Computed values

We ran LAK on r2SCAN geometries on an O atom (neighbours Ga at 1.84 Å (which has 4 O), Ga at 1.89 Å (3 O), In at 2.48 Å (6 O); 2.78 Å from the defect) at interstitial H (charge -1; as H on metal; nearest metals Ga at 1.6 Å, Ga at 2.9 Å, In at 3.4 Å, In at 3.4 Å and Ga at 3.5 Å) in amorphous InGaO_x (In/Ga = 1/5) (remark: such values missed their lab check; a learned potential made the glass; usually not the lowest form at this charge) and found that its C_Q(¹⁷O) is 4.87 MHz and its asymmetry η_Q of the quadrupole coupling tensor is 0.35. When an O atom (bonded to 2 In and 2 Zn; 3.08 Å from the defect) at an O vacancy holding one H (charge -1; as H on metal; the missing O was bonded to 2 In and 2 Zn; nearest metals Zn at 1.5 Å, In at 1.7 Å, Zn at 2.1 Å, In at 2.5 Å and In at 3.5 Å) in amorphous phase of In-Ga-Zn-O with 2:1:3 cation stoichiometry is calculated with r2SCAN (remark: such values missed their lab check; a learned potential made the glass; it may ionize in a larger cell; metals trap two of the electrons, and in HSE06 such forms are almost never as stable as charge +1; the sign means little, as η is near 1), the C_Q(¹⁷O) is 2.37 MHz and the asymmetry η_Q of the quadrupole coupling tensor is 0.92. When an O atom (bonded to 2 Ga and 1 Zn; 2.60 Å from the defect) at interstitial H (charge -1; as a hydroxyl; nearest metals Ga at 2.4 Å, Ga at 2.6 Å, Ga at 2.9 Å, Zn at 3.0 Å and Ga at 3.1 Å) in amorphous GaZnO_x (Ga/Zn = 2/1) is calculated with LAK on r2SCAN geometries (remark: such values missed their lab check; a learned potential made the glass; metals trap two of the electrons), the C_Q(¹⁷O) is 4.85 MHz. When an O atom (bonded to 1 In, 1 Ga and 1 Zn; 3.38 Å from the defect) at interstitial H (charge -1; as a hydroxyl; nearest metals Ga at 2.5 Å, In at 2.7 Å, In at 2.8 Å, In at 3.2 Å and Ga at 3.2 Å) in amorphous phase of In-Ga-Zn-O with 1:4:1 cation stoichiometry is calculated with HSE06 on r2SCAN geometries (remark: such values missed their lab check; a learned potential made the glass; metals trap two of the electrons, and in HSE06 such forms are almost never as stable as charge +1), the C_Q(¹⁷O) is 4.96 MHz. We ran HSE06 on r2SCAN geometries on an O atom (bonded to 3 In; 2.66 Å from the defect) at an O vacancy holding two H (charge 0; as two H on metals; the missing O was bonded to 4 In; nearest metals In at 2.0 Å, In at 2.2 Å, In at 2.3 Å, In at 2.4 Å and In at 3.3 Å) in In2O3 in the amorphous phase (remark: such values missed their lab check; a learned potential made the glass) and found that its C_Q(¹⁷O) is 5.38 MHz. When an O atom (bonded to 1 In and 2 Ga; 3.89 Å from the defect) at interstitial H (charge -1; as H on metal; nearest metals In at 1.8 Å, In at 2.2 Å, In at 2.5 Å, Ga at 3.0 Å and Ga at 3.2 Å) in amorphous In-Ga oxide (In:Ga = 1:1) is calculated with r2SCAN (remark: such values missed their lab check; a learned potential made the glass; usually not the lowest form at this charge), the C_Q(¹⁷O) is 5.90 MHz and the asymmetry η_Q of the quadrupole coupling tensor is 0.41. When an O atom (bonded to 1 In and 2 Ga at 1.84 to 2.10 Å) in amorphous phase of In-Ga-Zn-O with 3:1:1 cation stoichiometry (melt-quench model no. 5, without defects) is calculated with r2SCAN with semicore states (remark: such values missed their lab check; a learned potential made the glass), the C_Q(¹⁷O) is 5.62 MHz. When an O atom (bonded to 2 In and 1 Zn; to 2 In, 1 Ga and 1 Zn without the defect; 2.93 Å from the defect) at an O vacancy (charge 0; the missing O was bonded to 2 Ga and 1 Zn; nearest metals Ga at 1.3 Å, Zn at 1.9 Å, Ga at 2.7 Å, Zn at 2.8 Å and In at 3.4 Å) in amorphous phase of In-Ga-Zn-O with 2:1:2 cation stoichiometry is calculated with HSE06 on r2SCAN geometries (remark: such values missed their lab check; a learned potential made the glass; includes a lasting rearrangement of the glass), the C_Q(¹⁷O) is 5.15 MHz. We ran LAK on r2SCAN geometries on an O atom (neighbours Ga at 1.90 Å (which has 4 O), Ga at 1.97 Å (5 O), In at 2.20 Å (5 O), In at 2.24 Å (6 O); 2.45 Å from the defect) at an O vacancy holding one H (charge +1; as H on metal; the missing O was bonded to 1 In and 2 Ga; nearest metals Ga at 1.7 Å, In at 2.0 Å, Ga at 2.6 Å, Ga at 3.3 Å and In at 3.4 Å) in amorphous InGaO_x (In/Ga = 1/2) (remark: such values missed their lab check; a learned potential made the glass) and found that its C_Q(¹⁷O) is 2.61 MHz and its asymmetry η_Q of the quadrupole coupling tensor is 0.77. When an O atom (bonded to 4 In; 3.95 Å from the defect) at an O vacancy holding one H (charge -1; as H on metal; the missing O was bonded to 2 In and 2 Zn; nearest metals Zn at 2.1 Å, Zn at 2.2 Å, In at 2.5 Å, In at 2.5 Å and In at 3.2 Å) in amorphous InZnO_x (In/Zn = 2/1) is calculated with HSE06 on r2SCAN geometries (remark: such values missed their lab check; a learned potential made the glass; the structure isn't a minimum in HSE06; it may ionize in a larger cell; metals trap two of the electrons, and in HSE06 such forms are almost never as stable as charge +1; includes a lasting rearrangement of the glass), the C_Q(¹⁷O) is 4.11 MHz. When an O atom (bonded to 2 In and 1 Ga; 3.24 Å from the defect) at an O vacancy (charge 0; the missing O was bonded to 3 In; nearest metals In at 1.7 Å, In at 2.0 Å, In at 2.3 Å, Ga at 3.0 Å and Ga at 3.5 Å) in amorphous phase of In-Ga-Zn-O with 3:2:1 cation stoichiometry is calculated with r2SCAN (remark: such values missed their lab check; a learned potential made the glass), the C_Q(¹⁷O) is 5.92 MHz and the asymmetry η_Q of the quadrupole coupling tensor is 0.48. We ran HSE06 on r2SCAN geometries on an O atom (bonded to 4 Zn; 3.49 Å from the defect) at an O vacancy with one H 2.5 Å away (charge -1; as H on metal; the missing O was bonded to 1 Ga and 2 Zn; the metals nearest to the vacant site are Zn at 1.3 Å, Ga at 1.7 Å, Ga at 2.8 Å, Zn at 2.9 Å and Zn at 3.4 Å) in amorphous phase of In-Ga-Zn-O with 1:3:6 cation stoichiometry (remark: such values missed their lab check; a learned potential made the glass; metals trap two of the electrons, and in HSE06 such forms are almost never as stable as charge +1) and found that its C_Q(¹⁷O) is 0.85 MHz. We ran r2SCAN with semicore states on an O atom (bonded to 1 In and 2 Ga at 1.82 to 2.11 Å) in amorphous phase of In-Ga-Zn-O with 1:3:2 cation stoichiometry (melt-quench model no. 6, without defects) (remark: such values missed their lab check; a learned potential made the glass) and found that its C_Q(¹⁷O) is 4.25 MHz. When an O atom (bonded to 2 Ga and 1 Zn; 4.00 Å from the defect) at an O vacancy holding two H (charge +2; as one H on metal and a hydroxyl; the missing O was bonded to 2 Ga and 1 Zn; nearest metals Ga at 1.8 Å, Zn at 2.2 Å, Ga at 2.9 Å, Zn at 3.1 Å and Ga at 3.2 Å) in amorphous Ga-Zn oxide (Ga:Zn = 1:1) is calculated with HSE06 on r2SCAN geometries (remark: such values missed their lab check; a learned potential made the glass), the C_Q(¹⁷O) is 4.79 MHz. We ran LAK on r2SCAN geometries on an O atom (neighbours Zn at 1.90 Å (which has 3 O), Zn at 1.90 Å (4 O), In at 2.06 Å (6 O); 3.2 Å from the defect) at an O vacancy with one H 3.2 Å away (charge -1; as H on metal; the missing O was bonded to 1 In, 1 Ga and 1 Zn; the metals nearest to the vacant site are In at 1.7 Å, In at 2.0 Å, In at 2.3 Å, Zn at 2.3 Å and Zn at 3.7 Å) in amorphous In-Ga-Zn oxide (In:Ga:Zn = 5:1:6) (remark: such values missed their lab check; a learned potential made the glass; the structure isn't a minimum in HSE06; metals trap two of the electrons, and in HSE06 such forms are almost never as stable as charge +1) and found that its C_Q(¹⁷O) is 4.12 MHz and its asymmetry η_Q of the quadrupole coupling tensor is 0.57. When an O atom (bonded to 1 In, 1 Ga and 1 Zn; 2.59 Å from the defect) at an O vacancy holding one H (charge -1; as H on metal; the missing O was bonded to 1 Ga and 2 Zn; nearest metals Zn at 1.2 Å, Zn at 1.8 Å, Ga at 1.9 Å, Zn at 3.3 Å and Ga at 3.8 Å) in InGaZnO4 (amorphous, low density, 5.53 g/cm³) is calculated with HSE06 on r2SCAN geometries (remark: such values missed their lab check; a learned potential made the glass; it may ionize in a larger cell; metals trap two of the electrons, and in HSE06 such forms are almost never as stable as charge +1), the C_Q(¹⁷O) is 5.00 MHz.